Calculations on La3Ag2Au4 (C2/m) with DFT (r2SCAN) yield a K0 of 74 GPa.